Simulation summary

| formula | space group | theory | energy of mixing from ZnO and ZnSe in the P42/mnm structure [meV/atom] |
|---|---|---|---|
| O1 Se3 Zn4 | Amm2 | SevenNet-l3i5 (machine-learned potential) | 118.6 |